Computed values

compound & system & method & remark & result \\
\hline
clean Cu(111) & C atom (in C5H5; bonded to H and 2 C, and to Cu of the surface; one of 5 alike) of reacted LaCp3 (split into C10H10La (on Cu) and C5H5 (on Cu)), coverage 1.14 × 10¹⁴ cm⁻² & PBEsol ΔSCF on r2SCAN+rVV10 geometries & not checked against measurements; other products may be lower & core-level C 1s binding-energy shift (relative to C bonded to H, 2 C and La in gaseous LaCp3, after adding the adsorbate-free surface's work function) -0.49 eV \\
SiO$_2$/4H-SiC structure (polar faces) after nitridation & C atom (bonded to 3 Si at 1.83 to 1.85 Å and 1 Al at 1.91 Å; bonded to the added Al; 4.0 Å into the 4H-SiC from the interface at the Si face (0001) of 4H-SiC) at Al on Si's site with added H (charge 0; 1.5 Å into the 4H-SiC from the interface at the Si face (0001) of 4H-SiC) in a stack & PBEsol ΔSCF on HSE06 geometries & atoms' shifts narrowly missed their lab check; one small model of the interface & core-level C 1s binding-energy shift (relative to the mean line inside the 4H-SiC without the defect) -0.69 eV; initial-state part of the C 1s shift (relative to the mean line inside the 4H-SiC without the defect) -0.72 eV; final-state (screening) part of the C 1s shift (relative to the mean line inside the 4H-SiC without the defect) 0.03 eV \\
pristine AlN (10-10) facet & C atom (in C4H10Al; bonded to 3 H and C; C-C 1.54 Å) of reacted AlEt3 (split into C4H10Al (on Al and N) and C2H5 (on Al)), coverage 1.08 × 10¹⁴ cm⁻² & PBEsol ΔSCF on r2SCAN+rVV10 geometries & not checked against measurements; other products may be lower & core-level C 1s binding-energy shift (relative to C bonded to 3 H and C in gaseous AlEt3) -0.04 eV \\
monoclinic zirconia & pair made of a C dopant on an O site and a Ti dopant on a Zr site, charge +2, on the O site with 3 Zr at 2.05 to 2.16 Å, atom: C with 2 O at 1.47 to 1.49 Å, 1 Ti at 1.98 Å and 2 Zr at 2.43 to 2.79 Å, part of the defect & HSE06 ΔSCF on r2SCAN geometries & such values missed their lab check & core-level C 1s binding-energy shift (relative to interstitial C at charge +4) -6.61 eV \\